Calculated properties

| Compound | Symmetry | System | Theory | Remark | Result |
|---|---|---|---|---|---|
| Ag8BAs7Se16 | P-1 | - | r2SCANh | - | formation enthalpy -0.06 eV/atom |
| monoclinic InSr₁₁Ba₂₄O₃₆ | No. 6 | - | r2SCAN | - | bulk modulus 76 GPa |
| Th4Ru7Sb6 | Im-3m | (100) surface | r2SCAN+rVV10 | - | work function 2.84 eV |
| tetragonal V₂Ti | No. 139 | - | PBEsol | - | bulk modulus 158 GPa |
| orthorhombic La₂H₃P₃O₉ | No. 62 | - | r2SCAN | - | optical dielectric constant calculated with r2SCAN 3.06 |
| cubic AlTi₃N | No. 221 | compare: structure | PBEsol against the same structure relaxed again | - | ΔE (PBEsol) with respect to the trial's reported lower-lying structure 32 meV/atom |
| triclinic RuCd₇Ag₁₆Si₈O₃₂ | No. 1 | - | r2SCAN | the magnetic order is undecided | maximum local magnetic moment 1.24 μB; magnetization 0.03 T; magnetic energy difference ΔE = E_other − E_FM (lowest-energy other order) -1 meV per magnetic atom |
| monoclinic W₂AgYO₈ | No. 12 | - | r2SCAN | - | formation enthalpy -2.48 eV/atom |
| rhombohedral SnIn₂Te | No. 160 | neutral point defect Vac_In, In-rich chemical potentials | r2SCAN+rVV10 | - | ΔE_f 1.05 eV |
| ilmenite-type MgGeO₃ | No. 148 | - | r2SCAN | - | largest principal effective mass of holes 4.85 m_0; vertical energy spacing from the valence band edge to the next band below 0.12 eV; smallest separation ΔE_min to the next band for near-edge hole states 0.01 eV; magnitude of the exchange splitting of the valence band edge 0.00 eV |
| cubic Al₃₁Si | No. 221 | spin polarization neglected | r2SCAN | - | atomic volume 15.8 Å^3/atom |
| orthorhombic TiNi₂Si | No. 62 | - | r2SCAN | - | calculated E_gap 0.00 eV |